Computed values

the gas-phase abstraction Ga(CH3)3 + OH → Ga(CH2)(CH3)2 + H2O
functional: PW6B95-D3(BJ)//ωB97X-D3(BJ)
remark: the same calculation in ωB97M-V missed its lab check on activation energies
enthalpic barrier at 298 K from infinitely separated reactants along the doublet reaction path: -51.8 kJ/mol

the gas-phase abstraction Ru(cymene)(tmm) + OH → Ru(cyclo[C(CH(CH3)2)CHCHC(CH2)CHCH])(tmm) + H2O, cymene: p-cymene, tmm: trimethylenemethane
functional: PW6B95-D3(BJ)//ωB97X-D3(BJ)
remark: the same calculation in ωB97M-V missed its lab check on activation energies
enthalpic barrier at 298 K from infinitely separated reactants along the doublet reaction path: -48.7 kJ/mol

gas-phase reaction Zn(C2H5)Cl → ZnHCl + C2H4
functional: CCSD(T)//PBE0-D3(BJ)
remark: the same calculation in ωB97M-V missed its lab check on main-group barriers
enthalpy of activation at 298 K for a single step: 216.0 kJ/mol

gas-phase conversion of TaF₅ to TaF₄I via protonolysis by HI with release of HF
functional: PBE0-D3(BJ)//ωB97X-D3(BJ)
remark: the same calculation in ωB97M-V missed its lab check on activation energies; the saddle lies below the separated products
activation enthalpy at 298 K relative to the separated reactants on the singlet surface: 29.2 kJ/mol

gas-phase silyl group transfer between Ga(C₂H₅)₃ and SiH₄ producing Ga(C₂H₅)₂(SiH₃) and C₂H₆
functional: PBE0-D3(BJ)//ωB97X-D3(BJ)
remark: not checked against measurements
activation enthalpy at 298 K relative to the separated reactants on the singlet surface: 108.4 kJ/mol

gas-phase reaction MoH2Cp2 + cyclo[OSiH2OSiH2] → MoH(OSiH2OSiH3)Cp2, second reactant: a molecular model of a siloxane ring of two Si; surface modeled: silica
functional: PW6B95-D3(BJ)//ωB97X-D3(BJ)
remark: not checked against measurements
activation enthalpy at 298 K relative to the separated reactants on the singlet surface: 136.0 kJ/mol

gas-phase reaction BH2(SMe) → BH + MeSH
functional: PBE0-D3(BJ)
remark: not checked against measurements; the saddle lies below the separated products
ΔH‡ (298 K), one step: 407.7 kJ/mol
entropy change from reactants to transition state at 298 K and 1 bar, one step: 4 J/(mol K)

gas-phase reaction BH2OH → BHO + H2
functional: r²SCAN-D4//PBE0-D3(BJ)
remark: the same calculation in ωB97M-V missed its lab check on main-group barriers
enthalpy of activation at 298 K for a single step: 216.0 kJ/mol

gas-phase reaction ZnMe(NMe2) → ZnHMe + MeN=CH2
functional: CCSD(T)//PBE0-D3(BJ)
remark: not checked against measurements
ΔH‡ (298 K), one step: 172.9 kJ/mol

gas-phase silyl group transfer between TiCl₄ and Si₂Cl₆ producing Ti(SiCl₃)Cl₃ and SiCl₄
functional: PW6B95-D3(BJ)//ωB97X-D3(BJ)
remark: not checked against measurements
activation enthalpy at 298 K relative to the separated reactants on the singlet surface: 192.5 kJ/mol

gas-phase reaction ZrCl4 + HF → ZrFCl3 + HCl
functional: ωB97M-V//PBE0-D3(BJ)
remark: not checked against measurements; the reactants first form a complex; the barrier from the reactants' complex may be much higher
H_TS − ΣH(separated reactants) at 298 K, one step: -2.3 kJ/mol
single-step Gibbs energy of the transition state relative to separated reactants at 298 K and 1 bar: 36 kJ/mol
single-step Gibbs energy of the transition state relative to separated reactants at 500 K and 1 bar: 62 kJ/mol
single-step Gibbs energy of the transition state relative to separated reactants at 700 K and 1 bar: 89 kJ/mol

gas-phase conversion of NbI₅ to Nb(HCOO)I₄ via protonolysis by HCOOH with release of HI
functional: PW6B95-D3(BJ)//ωB97X-D3(BJ)
remark: the same calculation in ωB97M-V missed its lab check on activation energies; the saddle lies below the separated products
activation enthalpy at 298 K relative to the separated reactants on the singlet surface: -5.6 kJ/mol

gas-phase reaction Te(OiPr)2 → TeH(OiPr) + Me2CO
functional: CCSD(T)//PBE0-D3(BJ)
remark: not checked against measurements
ΔH‡ (298 K), one step: 182.4 kJ/mol

the gas-phase reaction SiCl(CH3)3 + SiF(OSiH3)3 → SiF(CH3)3 + SiCl(OSiH3)3, second reactant: a molecular model of a fluoride; surface modeled: silica
functional: r²SCAN-D4//ωB97X-D3(BJ)
remark: not checked against measurements
activation enthalpy at 298 K relative to the separated reactants on the singlet surface: 151.4 kJ/mol

gas-phase addition of H₂O to VOCl₃ to form V(OH)₂Cl₃
functional: PW6B95-D3(BJ)//ωB97X-D3(BJ)
remark: not checked against measurements
activation enthalpy at 298 K relative to the separated reactants on the singlet surface: 129.7 kJ/mol

gas-phase reaction SiH3OCH3 → SiHOCH3 + H2
functional: optB88-vdW//PBE0-D3(BJ)
remark: the same calculation in ωB97M-V missed its lab check on main-group barriers
enthalpy of activation at 298 K for a single step: 239.0 kJ/mol

gas-phase reaction AlMeCl2 + HF → AlMeFCl + HCl
functional: CCSD(T)//PBE0-D3(BJ)
remark: not checked against measurements; the saddle lies below the separated products; the reactants first form a complex; the barrier from the reactants' complex may be much higher
H_TS − ΣH(separated reactants) at 298 K, one step: -33.4 kJ/mol

gas-phase reaction Sn(OEt)4 + H2O → Sn(OH)(OEt)3 + EtOH
functional: r²SCAN-D4//PBE0-D3(BJ)
remark: not checked against measurements; the saddle lies below the separated products; the reactants first form a complex; the barrier from the reactants' complex may be much higher
H_TS − ΣH(separated reactants) at 298 K, one step: -26.8 kJ/mol

gas-phase reaction Sb(OiPr)3 → Sb(OH)(OiPr)2 + propene
functional: CCSD(T)//PBE0-D3(BJ)
remark: not checked against measurements
ΔH‡ (298 K), one step: 246.3 kJ/mol

gas-phase reaction Mo(CO)5 + B(OH)(OSiH3)2 → MoH(OB(OSiH3)2)(CO)5, second reactant: a molecular model of boron's hydroxyl; surface modeled: silica
functional: ωB97M-V//ωB97X-D3(BJ)
remark: not checked against measurements
activation enthalpy at 298 K relative to the separated reactants on the singlet surface: 75.5 kJ/mol

ligand redistribution ScBr₃(g) + SiH₂Cl₂(g) → ScBr₂Cl(g) + SiH₂BrCl(g)
functional: PBE0-D3(BJ)//ωB97X-D3(BJ)
remark: not checked against measurements; the saddle lies below the separated products
activation enthalpy at 298 K relative to the separated reactants on the singlet surface: 4.1 kJ/mol

gas-phase reaction Hf(CH3O)3Cp + SiH3NHSiH3 → Hf(N(SiH3)2)(CH3O)2Cp + CH3OH, second reactant: a molecular model of an imide bridge; surface modeled: silicon nitride
functional: r²SCAN-D4//ωB97X-D3(BJ)
remark: not checked against measurements; the saddle lies below the separated products
activation enthalpy at 298 K relative to the separated reactants on the singlet surface: 14.5 kJ/mol

gas-phase reaction SiMe3(NEt2) → SiMe3(NHEt) + C2H4
functional: PBE0-D3(BJ)
remark: not checked against measurements
ΔH‡ (298 K), one step: 272.1 kJ/mol
entropy change from reactants to transition state at 298 K and 1 bar, one step: -4 J/(mol K)

the gas-phase reaction HfCpCl3 + Si(CH3)(OSiH3)3 → Hf(CH3)Cl3 + Si(OSiH3)3(cyclo[CHCHCHCHCH]), second reactant: a molecular model of a methyl; surface modeled: a low-k organosilicate
functional: r²SCAN-D4//ωB97X-D3(BJ)
remark: not checked against measurements; another of the model's groups binds in the highest saddle, which may lie too low; part of the path wasn't followed, so the barrier may be higher
activation enthalpy at 298 K relative to the separated reactants on the singlet surface: 222.1 kJ/mol

gas-phase reaction CH3C(CH2)OH → CH2CCH2 + H2O
functional: ωB97M(2)//PBE0-D3(BJ)
remark: the same calculation in ωB97M-V missed its lab check on main-group barriers
enthalpy of activation at 298 K for a single step: 334.7 kJ/mol

the gas-phase reaction MoO2HI → MoO2 + HI
functional: ωB97M-V//PBE0-D3(BJ)
remark: not checked against measurements; the saddle lies below the separated products; spin-contaminated; the products need a change of spin
ΔH‡ (298 K), one step: 242.6 kJ/mol
single-step Gibbs free energy barrier at 298 K and 1 bar: 237 kJ/mol
single-step Gibbs free energy barrier at 500 K and 1 bar: 235 kJ/mol
single-step Gibbs free energy barrier at 700 K and 1 bar: 233 kJ/mol

gas-phase reaction MoO2Br2 + SiF(OH)(OSiH3)2 → MoO(OSiF(OSiH3)2)(OH)Br2, second reactant: a molecular model of a silanol beside a fluoride; surface modeled: silica
functional: PW6B95-D3(BJ)//ωB97X-D3(BJ)
remark: not checked against measurements
activation enthalpy at 298 K relative to the separated reactants on the singlet surface: 50.0 kJ/mol

the gas-phase reaction TiCl3(NHiPr) → TiCl3(NH2) + propene
functional: CCSD(T)//PBE0-D3(BJ)
remark: not checked against measurements
ΔH‡ (298 K), one step: 271.9 kJ/mol

the gas-phase oxidative addition MoCp(CO)(NO) + HCl → MoHCpCl(CO)(NO)
functional: CCSD(T)//ωB97X-D3(BJ) (ωB97X-V for some structures)
remark: the same calculation in ωB97M-V missed its lab check on activation energies; its basis overbinds saddles with such heavy atoms, so the barrier is probably too low
activation enthalpy at 298 K relative to the separated reactants on the singlet surface: -67.0 kJ/mol

gas-phase reaction Al(C2H5)2(dmap) → AlH(C2H5)(dmap) + C2H4, dmap: 1-dimethylamino-2-propoxide
functional: r²SCAN+rVV10//PBE0-D3(BJ)
remark: the same calculation in ωB97M-V missed its lab check on main-group barriers
enthalpy of activation at 298 K for a single step: 186.0 kJ/mol

gas-phase abstraction Ru(EtCp)2 + OH → Ru(cyclo[C(CHCH3)CHCHCHCH])(EtCp) + H2O
functional: r²SCAN-D4//ωB97X-D3(BJ)
remark: the same calculation in ωB97M-V missed its lab check on activation energies
enthalpic barrier at 298 K from infinitely separated reactants along the doublet reaction path: -45.1 kJ/mol

gas-phase abstraction Al(CH3CH(CH3)O)(CH3)2 + CH3 → Al(CH3C(CH3)O)(CH3)2 + CH4
functional: PW6B95-D3(BJ)//ωB97X-D3(BJ)
remark: the same calculation in ωB97M-V missed its lab check on activation energies
enthalpic barrier at 298 K from infinitely separated reactants along the doublet reaction path: 17.6 kJ/mol